First-principles data

Q: What does DFT (r2SCAN) give for a Zn atom (bonded to 4 O; 2.80 Å from the defect) at an O vacancy holding two H (charge +2; as one H on metal and a hydroxyl; the missing O was bonded to 2 In and 1 Ga; nearest metals Ga at 1.9 Å, In at 2.0 Å, In at 2.3 Å, Ga at 3.3 Å and Zn at 3.6 Å) in InGaZnO4 (amorphous, quench rate = 3 K/ps) (remark: such values missed their lab check; a learned potential made the glass)?
A: The quadrupole coupling C_Q of ⁶⁷Zn is 25.1 MHz and the field-gradient asymmetry η is 0.65.